DFT results

Compound & System & Theory & a_iso(¹¹B) [MHz] & ¹¹B anisotropic hyperfine constant b (A∥ = a + 2b) [MHz] & e²qQ/h for ¹¹B [MHz] & Voronoi spin population of the atom [electrons] \\
\hline
h-boron nitride & complex formed by Be at the B position and Be at the B position, at the measured lattice, charge -1, spin 1/2, about C2 symmetry, nucleus: B with 3 N at 1.41 to 1.44 Å, 1.41 Å from the atom with the most spin & DD-PBE0 on HSE06 geometries & -24.2 & 3.39 & 3.91 & 0.007 \\